Simulation summary

r2SCAN+rVV10 shifted to the HSE06 gap predicts that WMoTeSe₃ (No. 156) has a refractive index at 589 nm (E ⊥ c) of 4.57 and a refractive index for 589 nm light polarised parallel to the c-axis of 3.55. r²SCAN predicts that Sc₆PdAs₂Se₃ (No. 12) has a cell volume per atom of 20.4 Å³/atom. r²SCAN predicts that titanium niobium platinum nitride (Ti₂NbPtN) (No. 123) has an average atomic basin volume of titanium from Bader analysis of 9.7 Å3, an average atomic basin volume of niobium from Bader analysis of 13.6 Å3, an average atomic basin volume of platinum from Bader analysis of 27.0 Å3 and an average atomic basin volume of nitrogen from Bader analysis of 10.3 Å3. r2SCAN+U shifted to the HSE06 gap predicts that sodium manganese vanadium oxide (Na₆Mn₂V₄O₁₅) (No. 13) has an index of refraction at 589 nm along a principal axis tilted 20° from a of 1.97, a refractive index at 589 nm at 19° to the c axis of 2.04 and a n (E ∥ b, λ = 589 nm) of 2.06. r²SCAN predicts that Cm₂Rh₃Cu (No. 166) has a cell volume per atom of 17.5 Å³/atom. r²SCAN gives nickel arsenide (Ni₄As) (No. 87) a magnetic moment of 0.00 μB per atom. r2SCAN+U gives sodium neptunium tin iodide (NaNpSn₂I₈) (No. 10) a distance to the convex hull of 34 meV atom⁻¹ and a density ρ of 4.84 g cm⁻³. r²SCAN predicts that Hf2TaRh5 (Pbam) has a R(450 nm) of 49 %, a R(550 nm) of 50 %, a R(633 nm) of 53 % and a R(650 nm) of 53 %.